First-principles data

Cu2ZnGeTe4 (I-42m), +1.5% uniaxial strain along [100]
functional: PET-MAD-S 1.6 (machine-learned potential)
E_strain: 0.754 meV/atom
uniaxial stress σ (positive in tension): 0.601 GPa

rhombohedral Zr2AuAl3 intermetallic (R-3m, No. 166)
functional: PET-OMat-S (machine-learned potential)
lowest optical phonon frequency at Γ (imaginary shown as negative): 93.25 1/cm

trigonal GaB2P3 (P3m1, No. 156), -1.6% (0001) biaxial strain
functional: WC
E_strain: 4.887 meV/atom

tetragonal ordered TaSi1.5Ge0.5C2 (I-4m2, No. 119), -1.5% (110) biaxial strain
functional: HSE06
calculated energy band gap: 0.0 eV

trigonal yttrium gallium selenide (YGaSe3) (P3m1, No. 156)
functional: rev-vdW-DF2
volume per atom: 27 Å³/atom

hexagonal scandium monoselenide (P63/mmc, No. 194)
functional: r2SCAN
volumetric mass density: 4.963 g/cm3
average nearest-neighbor distance: 2.749 Å
unit-cell parameter a: 3.810 Å
lattice constant c: 6.598 Å
avg. NN distance at the Se site (6 neighbors): 2.749 Å

triclinic Ba4Ra2As3I3 (P-1, No. 2)
functional: PBEsol
transverse sound velocity v_t of the polycrystalline aggregate: 1.609 km/s
Debye temperature derived from elastic moduli: 154.2 K

Ag3NbO4 (Imm2)
functional: PBEsol
volume per atom: 17 Å³/atom

monoclinic Cd2Mg4S5O (Cm, No. 8)
functional: MACE-MPA-0 (machine-learned potential)
frequency of the highest optical mode at Γ in the computed cell: 446.7 1/cm
mixing energy relative to CdMg2O3 and CdMg2S3 in the P3m1 structure: 59.66 meV/atom

tetragonal molybdenum aluminum antimonide (Mo2AlSb3) (P-4m2, No. 115)
functional: optB86b-vdW+SOC
near-Fermi-level density of states (DOS, window half-width ≈ 0.2 eV): 0.722 states/eV per atom
maximum spin magnetic moment on a single atom: 0.478 Bohr magnetons
largest single-atom μ_orb (magnitude): 0.004 Bohr magnetons

monoclinic Mn2Fe2PdPt intermetallic (P2/m, No. 10), in the Mn2Fe2PdNi lattice
functional: PBEsol+SOC
net magnetic moment μ: 2.1 μB/atom

SnO2 (I4/m), on the lattice of PbO2
functional: LDA
calculated min. direct gap: 1.173 eV
measured: SnO2 (P42/mnm): band gap 3.5 eV (n-type electrode)